DFT results

compound, symmetry, theory, remark, computed bandgap energy [eV], experimental value
KAlPo2, I4/mcm, HSE06, -, 1.89, -
Cs3Rb3Te2Se4, P-62m, HSE06, -, 1.45, -
Sr2BiH, P4/nmm, HSE06, -, 1.30, -
PtB2S4O16, P-1, GW (G0W0@r2SCAN), -, 6.02, -
C16H14O4S2, P-1, r2SCAN+rVV10, -, 3.05, -
Ba7Fe7F34, C2/m, HSE06, -, 1.69, -
Sc4SnAsSe2, P2/m, r2SCAN, -, 0.00, -
Ag3CrS4, I-42m, HSE06, -, 0.00, -
ScMgZn6, Amm2, r2SCAN, -, 0.00, -
K2Cr3Cl2F6, P21/c, HSE06, -, 4.02, -
Ba3LuB9O18, P63/m, HSE06, -, 7.15, -
K2Pd(SCN)4, P21/c, HSE06, -, 2.87, -
C15H12N6OPbS2, P-1, r2SCAN+rVV10, -, 2.43, -
Nd3WO6(BO3), P63, HSE06, 4f levels left out, 4.89, -
NbO2, P21/c, HSE06, -, 1.18, NbO2 (I41/a): band gap 0.88 eV
(NH4)2Co[B6O7(OH)6]2·4H2O, P-1, HSE06, -, 5.14, -